[r²SCAN+rVV10] hydroxylated m-HfO2(-111) slab with 2.3 singly coordinated and 2.3 bridge-bonded OH groups per nm² of surface, surface O atom (bonded to 3 Hf, and to Si of the adsorbate; 1.1 Å below the adsorbate-free surface's top heavy atom) beside intact adsorbed SiH3(NiPr2), adsorbed at an areal density of 0.76/nm²: distance from O to its nearest bonded Hf neighbour = 2.25 Å, longest O-Hf bond distance = 2.39 Å, O–Si(ads) bond length = 1.72 Å